DFT results

cubic SrTiO3 [Pm-3m] / r²SCAN+rVV10 / crystallographic density Dx 5.15 g/cm3 / energy above the lowest-energy combination of other phases -52 meV atom⁻¹ / cohesion energy 6.59 eV atom⁻¹; vs experiment: density = 5.13 g/cm³ (synthetic)
Li6AuSn [R-3m] / r²SCAN+rVV10 / crystallographic density Dx 4.51 g/cm3 / energy above the lowest-energy combination of other phases 15 meV atom⁻¹ / cohesion energy 2.52 eV atom⁻¹ / D(EF) 0.25 per eV per atom
Er4CuS3 [Pm-3m] / r²SCAN / crystallographic density Dx 8.29 g/cm3 / energy above the lowest-energy combination of other phases 63 meV atom⁻¹ / D(EF) 0.75 per eV per atom
YFe2B6 [Immm] / r²SCAN / crystallographic density Dx 5.50 g/cm3 / energy above the lowest-energy combination of other phases 34 meV atom⁻¹ / cohesion energy 6.07 eV atom⁻¹ / D(EF) 0.23 per eV per atom
tetragonal ordered CuGa0.5Al0.5S2 [I-4] / r²SCAN+rVV10 / crystallographic density Dx 4.00 g/cm3 / energy above the lowest-energy combination of other phases 1 meV atom⁻¹ / cohesion energy 4.26 eV atom⁻¹
hexagonal ordered Zr0.5Ti0.5B2 [P6/mmm] / r²SCAN+rVV10 / crystallographic density Dx 5.39 g/cm3 / energy above the lowest-energy combination of other phases 19 meV atom⁻¹ / cohesion energy 7.11 eV atom⁻¹ / D(EF) 0.11 per eV per atom
monoclinic Ni27Si36C [Cm], no spin / r²SCAN / crystallographic density Dx 5.34 g/cm3 / cohesion energy 5.05 eV atom⁻¹ / D(EF) 0.278 per eV per atom
orthorhombic Li-Pu-Bi compound LiPuBi [Pnma] / r²SCAN / crystallographic density Dx 10.07 g/cm3 / energy above the lowest-energy combination of other phases -16 meV atom⁻¹ / cohesion energy 3.08 eV atom⁻¹
rhombohedral Ta-Ni compound TaNi [R-3m] / r²SCAN / crystallographic density Dx 14.26 g/cm3 / energy above the lowest-energy combination of other phases 28 meV atom⁻¹ / cohesion energy 6.56 eV atom⁻¹ / D(EF) 0.80 per eV per atom
Cu2SiTe2Se [Cmc21] / r²SCAN / crystallographic density Dx 5.62 g/cm3 / energy above the lowest-energy combination of other phases 64 meV atom⁻¹ / cohesion energy 3.41 eV atom⁻¹
triclinic zinc titanium ruthenium nitride Zn8Ti7RuN16 [P1] / r²SCANh / crystallographic density Dx 5.14 g/cm3 / energy above the lowest-energy combination of other phases 67 meV atom⁻¹
triclinic Ni-Pd compound Ni13Pd2 [P-1] / r²SCAN / crystallographic density Dx 9.52 g/cm3 / energy above the lowest-energy combination of other phases 108 meV atom⁻¹ / cohesion energy 4.48 eV atom⁻¹ / D(EF) 1.16 per eV per atom
cubic palladium tin sulfide PdSnS [P2_13] / r²SCAN / crystallographic density Dx 7.26 g/cm3 / energy above the lowest-energy combination of other phases -28 meV atom⁻¹ / cohesion energy 3.98 eV atom⁻¹
β-copper(I) thiocyanate [P6_3mc] / r²SCAN / crystallographic density Dx 2.98 g/cm3 / energy above the lowest-energy combination of other phases 286 meV atom⁻¹ / cohesion energy 4.68 eV atom⁻¹; vs experiment: CuSCN (phase not stated): density = 2.84 g/cm³
monoclinic ordered Mg0.5Cd0.5Te0.25Se0.75 [C2] / r²SCAN+rVV10 / crystallographic density Dx 4.61 g/cm3 / energy above the lowest-energy combination of other phases 49 meV atom⁻¹ / cohesion energy 3.11 eV atom⁻¹
hexagonal calcium nickel silicide CaNi2Si [P6_3/mmc] / r²SCAN+rVV10 / crystallographic density Dx 4.66 g/cm3 / energy above the lowest-energy combination of other phases -19 meV atom⁻¹ / cohesion energy 4.74 eV atom⁻¹ / D(EF) 0.54 per eV per atom
monoclinic zirconium niobium carbide ZrNb2C3 [C2/m] / r²SCAN / crystallographic density Dx 7.35 g/cm3 / energy above the lowest-energy combination of other phases 8 meV atom⁻¹ / cohesion energy 7.66 eV atom⁻¹ / D(EF) 0.29 per eV per atom
tetragonal Ce-Cu-Al compound CeCu4Al2 [I4/mmm] / r²SCAN / crystallographic density Dx 7.00 g/cm3 / energy above the lowest-energy combination of other phases 24 meV atom⁻¹ / cohesion energy 4.14 eV atom⁻¹ / D(EF) 0.57 per eV per atom
tetragonal barium ditelluride [I4/mcm] / optB88-vdW / crystallographic density Dx 5.58 g/cm3 / energy above the lowest-energy combination of other phases -3 meV atom⁻¹
orthorhombic Ta-Ga compound TaGa [Cmcm] / r²SCAN / crystallographic density Dx 12.87 g/cm3 / energy above the lowest-energy combination of other phases 53 meV atom⁻¹ / cohesion energy 5.63 eV atom⁻¹ / D(EF) 0.21 per eV per atom
tetragonal Zr-Hg-In compound Zr5Hg2In [I4/mmm] / r²SCAN / crystallographic density Dx 9.26 g/cm3 / energy above the lowest-energy combination of other phases 8 meV atom⁻¹ / cohesion energy 4.24 eV atom⁻¹ / D(EF) 0.79 per eV per atom
tetragonal ordered Zr1.5Ti0.5Cu [P4mm] / r²SCAN / crystallographic density Dx 6.80 g/cm3 / energy above the lowest-energy combination of other phases 15 meV atom⁻¹ / cohesion energy 5.03 eV atom⁻¹ / D(EF) 0.54 per eV per atom
stannite-type CdCu2SiTe4 / r²SCAN / crystallographic density Dx 5.78 g/cm3 / energy above the lowest-energy combination of other phases 10 meV atom⁻¹ / cohesion energy 3.06 eV atom⁻¹; vs experiment: density = 5.86 g/cm³ (stannite, 300 K, X-ray)
orthorhombic Te2SeO7 [Pmn2_1] / r²SCAN / crystallographic density Dx 4.73 g/cm3 / energy above the lowest-energy combination of other phases 23 meV atom⁻¹ / cohesion energy 3.58 eV atom⁻¹; vs experiment: density = 4.82 g/cm³ (directly measured density, not X-ray)
orthorhombic tin(II) oxide carbodiimide [Pccn] / r²SCAN+rVV10 / crystallographic density Dx 4.96 g/cm3 / energy above the lowest-energy combination of other phases 65 meV atom⁻¹ / cohesion energy 4.95 eV atom⁻¹
γ-MoBi2O6 / r²SCAN / crystallographic density Dx 8.07 g/cm3 / energy above the lowest-energy combination of other phases -18 meV atom⁻¹ / cohesion energy 4.77 eV atom⁻¹; vs experiment: density = 8.26 g/cm³ (γ, koechlinite, pycnometry)
A15 Ta3Sb / r²SCAN+rVV10 / crystallographic density Dx 15.22 g/cm3 / energy above the lowest-energy combination of other phases -19 meV atom⁻¹ / cohesion energy 7.14 eV atom⁻¹ / D(EF) 0.29 per eV per atom
orthorhombic hafnium cobalt antimonide Hf5Co2Sb2 [Cmcm], no spin / r²SCAN / crystallographic density Dx 11.70 g/cm3 / cohesion energy 5.60 eV atom⁻¹ / D(EF) 0.609 per eV per atom
monoclinic LaKGeSe4 [P2_1] / r²SCAN+rVV10 / crystallographic density Dx 4.57 g/cm3 / energy above the lowest-energy combination of other phases -25 meV atom⁻¹ / cohesion energy 4.24 eV atom⁻¹
rhombohedral strontium scandium chromium oxide Sr3ScCrO6 [R-3c] / r²SCAN / crystallographic density Dx 5.11 g/cm3 / energy above the lowest-energy combination of other phases -52 meV atom⁻¹ / cohesion energy 5.87 eV atom⁻¹
MnPd6Sb [P4/mmm] / r²SCAN / crystallographic density Dx 10.89 g/cm3 / energy above the lowest-energy combination of other phases 8 meV atom⁻¹ / cohesion energy 4.18 eV atom⁻¹ / D(EF) 0.49 per eV per atom
NbBO4 [I41/amd] / r²SCAN+rVV10 / crystallographic density Dx 5.26 g/cm3 / energy above the lowest-energy combination of other phases -73 meV atom⁻¹ / cohesion energy 6.94 eV atom⁻¹; vs experiment: density = 5.27 g/cm³ (zircon type, X-ray density)